DFT results

single Mo adatom on the Ta(110) surface whose outermost layer is one-quarter Co by PBEsol (remark: the added element's arrangement is assumed) -> shortest distance to an Ta atom at the transition state of the lowest-barrier hop 2.36 angstrom, elevation above the unadsorbed surface's outermost atom at the activated state of the easiest hop 1.81 angstrom, Bader partial charge at the lowest-barrier hop's transition state -0.29 e, abs(ms) of the adatom from Hirshfeld partitioning, saddle point of the lowest-barrier hop 0.00 Bohr magnetons